BaZn3 (Pmmn); r²SCAN; shear elastic modulus 18.2 GPa; Young's modulus E 47.5 GPa; Poisson's coefficient ν 0.30; mass per unit volume 5.69 g/cc; bulk modulus −V(∂P/∂V) 39.8 GPa; universal elastic anisotropy index 0.97
magnesium orthogermanate (Fddd); r²SCAN; shear elastic modulus 56.0 GPa; Young's modulus E 146 GPa; Poisson's coefficient ν 0.30; mass per unit volume 3.96 g/cc; bulk modulus −V(∂P/∂V) 119 GPa; universal elastic anisotropy index 1.7; vs observed: Mg2GeO4 (olivine, Pnma): density 4.018 g/cm³ (298 K), bulk modulus 122.6 GPa (298 K); Mg2GeO4 (spinel, Fd-3m): shear modulus 110 GPa (single crystal, 298 K)